Simulation summary

| Formula | Symmetry | Functional | Result |
|---|---|---|---|
| trigonal MnFe4Ga intermetallic | P-3m1, #164 | DFT (r2SCAN) | maximum local magnetic moment 3.28 μB; magnetization 2.07 T; magnitude of the spin polarization at the Fermi level 24 %; magnetic energy difference ΔE = E_other − EFM (lowest-energy other order) 60 meV per magnetic atom |
| trigonal cadmium manganese telluride Cd2MnTe3 | P3m1, #156 | DFT (r2SCAN) | shear elastic modulus 14 GPa; Young modulus 37 GPa |